Calculated properties

a-InGaZnO (In:Ga:Zn = 3:2:1), O atom (bonded to 3 In and 1 Zn; 3.87 Å from the defect) at an O vacancy holding one H (charge -1; as H on metal; the missing O was bonded to 2 In, 1 Ga and 1 Zn; nearest metals Ga at 1.6 Å, In at 2.1 Å, In at 2.2 Å, Zn at 2.9 Å and Zn at 3.0 Å) by HSE06 on r2SCAN geometries (remark: such values missed their lab check; a learned potential made the glass; it may ionize in a larger cell; metals trap two of the electrons, and in HSE06 such forms are almost never as stable as charge +1) → quadrupole coupling C_Q of ¹⁷O 5.47 MHz
a-InGaZnO (In:Ga:Zn = 2:3:1), O atom (bonded to 2 In and 1 Ga; 3.62 Å from the defect) at interstitial H (charge +1; as a hydroxyl; nearest metals Ga at 2.3 Å, Ga at 2.6 Å, In at 2.6 Å, In at 3.0 Å and Ga at 3.0 Å) by r2SCAN (remark: such values missed their lab check; a learned potential made the glass) → quadrupole coupling C_Q of ¹⁷O 4.93 MHz, field-gradient asymmetry η 0.29
amorphous In-Ga-Zn oxide (In:Ga:Zn = 2:1:2), O atom (neighbours Ga at 1.93 Å (which has 4 O), Ga at 1.93 Å (4 O), Zn at 2.00 Å (4 O), Zn at 2.05 Å (2 O); 2.86 Å from the defect) at an O vacancy with one H 2.2 Å away (charge -1; as H on metal; the missing O was bonded to 2 In and 1 Zn; the metals nearest to the vacant site are Zn at 1.7 Å, In at 2.0 Å, In at 2.4 Å, Zn at 2.9 Å and Ga at 3.5 Å) by HSE06 on r2SCAN geometries (remark: such values missed their lab check; a learned potential made the glass; metals trap two of the electrons, and in HSE06 such forms are almost never as stable as charge +1) → quadrupole coupling C_Q of ¹⁷O 1.54 MHz, field-gradient asymmetry η 0.76
a-InGaZnO (In:Ga:Zn = 1:3:6), O atom (bonded to 2 Ga and 1 Zn; 3.33 Å from the defect) at interstitial H (charge +1; as a hydroxyl; nearest metals Zn at 2.5 Å, Ga at 2.7 Å, In at 2.8 Å, Zn at 3.0 Å and Zn at 3.1 Å) by HSE06 on r2SCAN geometries (remark: such values missed their lab check; a learned potential made the glass) → quadrupole coupling C_Q of ¹⁷O 5.08 MHz
a-InGaO (In:Ga = 1:5), O atom (bonded to 1 In and 2 Ga; 2.75 Å from the defect) at interstitial H (charge -1; as a hydroxyl; nearest metals Ga at 2.6 Å, Ga at 2.7 Å, Ga at 2.8 Å, Ga at 2.9 Å and Ga at 3.0 Å) by r2SCAN (remark: such values missed their lab check; a learned potential made the glass; metals trap two of the electrons, and in HSE06 such forms are almost never as stable as charge +1; includes a lasting rearrangement of the glass) → quadrupole coupling C_Q of ¹⁷O 6.08 MHz, field-gradient asymmetry η 0.40
amorphous In-Zn oxide (In:Zn = 1:2), O atom (bonded to 1 In and 3 Zn; 3.46 Å from the defect) at an O vacancy (charge 0; the missing O was bonded to 2 In and 2 Zn; nearest metals Zn at 1.5 Å, Zn at 1.6 Å, In at 2.3 Å, In at 2.6 Å and Zn at 2.9 Å) by LAK on r2SCAN geometries (remark: such values missed their lab check; a learned potential made the glass) → quadrupole coupling C_Q of ¹⁷O 1.91 MHz
amorphous In-Ga oxide (In:Ga = 1:2), O atom (bonded to 1 In and 2 Ga; 3.44 Å from the defect) at interstitial H (charge +1; as a hydroxyl; nearest metals Ga at 2.4 Å, Ga at 2.4 Å, Ga at 3.0 Å, Ga at 3.1 Å and In at 3.4 Å) by LAK on r2SCAN geometries (remark: such values missed their lab check; a learned potential made the glass) → quadrupole coupling C_Q of ¹⁷O -4.88 MHz
a-GaZnO (Ga:Zn = 1:1), O atom (bonded to 2 Ga and 2 Zn; 2.66 Å from the defect) at an O vacancy with one H 4.0 Å away (charge -1; as H on metal; the missing O was bonded to 2 Ga and 2 Zn; the metals nearest to the vacant site are Ga at 1.3 Å, Zn at 1.8 Å, Zn at 2.1 Å, Zn at 3.2 Å and Zn at 3.4 Å) by HSE06 on r2SCAN geometries (remark: such values missed their lab check; a learned potential made the glass; metals trap two of the electrons) → quadrupole coupling C_Q of ¹⁷O 2.80 MHz
a-InGaZnO (In:Ga:Zn = 10:1:1), O atom (bonded to 4 In at 2.10 to 2.21 Å), defect-free, melt-quenched sample 5 by LAK on r2SCAN geometries (remark: such values missed their lab check; a learned potential made the glass; the sign means little, as η is near 1) → quadrupole coupling C_Q of ¹⁷O 2.09 MHz
a-GaZnO (Ga:Zn = 2:1), O atom (neighbours Ga at 1.82 Å (which has 4 O), Zn at 1.92 Å (4 O), Zn at 1.94 Å (5 O); 2.74 Å from the defect) at interstitial H (charge -1; as H on metal; nearest metals Ga at 1.6 Å, Ga at 2.7 Å, Zn at 2.8 Å, Zn at 3.0 Å and Ga at 3.0 Å) by LAK on r2SCAN geometries (remark: such values missed their lab check; a learned potential made the glass; usually not the lowest form at this charge; includes a lasting rearrangement of the glass) → quadrupole coupling C_Q of ¹⁷O 3.66 MHz, field-gradient asymmetry η 0.60
a-InGaZnO (In:Ga:Zn = 5:1:6), O atom (bonded to 2 In and 1 Zn; 2.78 Å from the defect) at an O vacancy holding two H (charge 0; as one H on metal and a hydroxyl; the missing O was bonded to 2 In and 1 Ga; nearest metals Ga at 1.9 Å, In at 2.3 Å, In at 2.5 Å, Zn at 3.2 Å and Zn at 3.8 Å) by HSE06 on r2SCAN geometries (remark: such values missed their lab check; a learned potential made the glass; it may ionize in a larger cell) → quadrupole coupling C_Q of ¹⁷O 6.63 MHz
amorphous Ga-Zn oxide (Ga:Zn = 5:1), O atom (bonded to 2 Ga and 1 Zn at 1.83 to 1.88 Å), defect-free, quenched sample 8 by LAK on r2SCAN geometries (remark: such values missed their lab check; a learned potential made the glass) → quadrupole coupling C_Q of ¹⁷O 4.41 MHz
amorphous In-Zn oxide (In:Zn = 5:1), O atom (bonded to 3 In and 1 Zn; 3.00 Å from the defect) at interstitial H (charge -1; as H on metal; nearest metals In at 1.8 Å, In at 1.9 Å, Zn at 2.2 Å, Zn at 3.5 Å and In at 3.5 Å) by LAK on r2SCAN geometries (remark: such values missed their lab check; a learned potential made the glass; usually not the lowest form at this charge; the sign means little, as η is near 1) → quadrupole coupling C_Q of ¹⁷O 1.47 MHz
a-GaZnO (Ga:Zn = 1:5), O atom (bonded to 4 Zn at 1.86 to 2.16 Å), defect-free, melt-quenched sample 5 by LAK on r2SCAN geometries (remark: such values missed their lab check; a learned potential made the glass) → quadrupole coupling C_Q of ¹⁷O 3.01 MHz
amorphous In-Ga oxide (In:Ga = 2:1), O atom (bonded to 4 In at 2.10 to 2.38 Å), defect-free, quenched sample 7 by r2SCAN with semicore states (remark: such values missed their lab check; a learned potential made the glass) → quadrupole coupling C_Q of ¹⁷O -2.95 MHz
a-InGaZnO (In:Ga:Zn = 3:1:1), O atom (bonded to 4 In; 2.53 Å from the defect) at an O vacancy with one H 3.4 Å away (charge -1; as H on metal; the missing O was bonded to 2 In, 1 Ga and 1 Zn; the metals nearest to the vacant site are In at 1.9 Å, In at 1.9 Å, In at 2.5 Å, Zn at 2.5 Å and Ga at 3.3 Å) by r2SCAN (remark: such values missed their lab check; a learned potential made the glass; metals trap two of the electrons, and in HSE06 such forms are almost never as stable as charge +1) → quadrupole coupling C_Q of ¹⁷O -3.67 MHz, field-gradient asymmetry η 0.56
amorphous In-Ga-Zn oxide (In:Ga:Zn = 1:3:2), O atom (bonded to 1 Ga and 3 Zn; 2.73 Å from the defect) at an O vacancy holding two H (charge +2; as one H on metal and a hydroxyl; the missing O was bonded to 1 Ga and 3 Zn; nearest metals Zn at 1.8 Å, Zn at 1.9 Å, Ga at 2.2 Å, Zn at 2.9 Å and Ga at 3.3 Å) by LAK on r2SCAN geometries (remark: such values missed their lab check; a learned potential made the glass) → quadrupole coupling C_Q of ¹⁷O 2.91 MHz
a-InGaZnO (In:Ga:Zn = 1:2:1), O atom (bonded to 1 In and 2 Ga; 3.20 Å from the defect) at an O vacancy (charge 0; the missing O was bonded to 1 In and 2 Ga; nearest metals Ga at 1.4 Å, Ga at 1.5 Å, In at 3.3 Å, In at 3.4 Å and Ga at 3.5 Å) by r2SCAN (remark: such values missed their lab check; a learned potential made the glass; includes a lasting rearrangement of the glass) → quadrupole coupling C_Q of ¹⁷O 5.22 MHz, field-gradient asymmetry η 0.61
a-InGaZnO (In:Ga:Zn = 4:1:1), O atom (bonded to 3 In and 1 Zn at 2.02 to 2.47 Å), defect-free, melt-quenched sample 6 by LAK on r2SCAN geometries (remark: such values missed their lab check; a learned potential made the glass) → quadrupole coupling C_Q of ¹⁷O 2.10 MHz
amorphous In-Ga-Zn oxide (In:Ga:Zn = 2:1:3), O atom (bonded to 1 In and 3 Zn; 2.51 Å from the defect) at an O vacancy (charge 0; the missing O was bonded to 1 Ga and 2 Zn; nearest metals Ga at 1.4 Å, Zn at 1.5 Å, Zn at 2.1 Å, Zn at 3.1 Å and In at 3.5 Å) by r2SCAN (remark: such values missed their lab check; a learned potential made the glass) → quadrupole coupling C_Q of ¹⁷O -2.30 MHz, field-gradient asymmetry η 0.85
a-InGaO (In:Ga = 1:1), O atom (neighbours Ga at 1.88 Å (which has 4 O), In at 2.10 Å (6 O), In at 2.13 Å (4 O); 3.15 Å from the defect) at an O vacancy holding one H (charge -1; as H on metal; the missing O was bonded to 2 In and 2 Ga; nearest metals Ga at 2.3 Å, In at 2.3 Å, Ga at 2.5 Å, In at 2.7 Å and Ga at 2.8 Å) by r2SCAN (remark: such values missed their lab check; a learned potential made the glass; it may ionize in a larger cell; metals trap two of the electrons, and in HSE06 such forms are almost never as stable as charge +1) → quadrupole coupling C_Q of ¹⁷O 4.27 MHz, field-gradient asymmetry η 0.59
a-GaZnO (Ga:Zn = 1:2), O atom (bonded to 1 Ga and 2 Zn; to 1 Ga and 3 Zn without the defect; 2.60 Å from the defect) at an O vacancy holding one H (charge -1; as H on metal; the missing O was bonded to 4 Zn; nearest metals Zn at 1.7 Å, Zn at 2.0 Å, Zn at 2.3 Å, Zn at 2.7 Å and Zn at 3.3 Å) by LAK on r2SCAN geometries (remark: such values missed their lab check; a learned potential made the glass; it may ionize in a larger cell; metals trap two of the electrons, and in HSE06 such forms are almost never as stable as charge +1; includes a lasting rearrangement of the glass) → quadrupole coupling C_Q of ¹⁷O 4.44 MHz
a-InGaZnO (In:Ga:Zn = 1:4:1), O atom (bonded to 1 In and 2 Ga; 3.32 Å from the defect) at interstitial H (charge -1; as a hydroxyl; nearest metals Ga at 2.2 Å, Ga at 2.7 Å, Ga at 2.7 Å, Ga at 2.8 Å and In at 3.0 Å) by LAK on r2SCAN geometries (remark: such values missed their lab check; a learned potential made the glass; metals trap two of the electrons, and in HSE06 such forms are almost never as stable as charge +1; includes a lasting rearrangement of the glass) → quadrupole coupling C_Q of ¹⁷O 4.62 MHz
a-InGaZnO (In:Ga:Zn = 2:1:1), O atom (bonded to 3 In and 1 Zn; 3.07 Å from the defect) at an O vacancy holding two H (charge 0; as two H on metals; the missing O was bonded to 3 In; nearest metals In at 1.9 Å, In at 2.1 Å, In at 2.3 Å, In at 3.1 Å and Ga at 3.4 Å) by LAK on r2SCAN geometries (remark: such values missed their lab check; a learned potential made the glass) → quadrupole coupling C_Q of ¹⁷O -1.56 MHz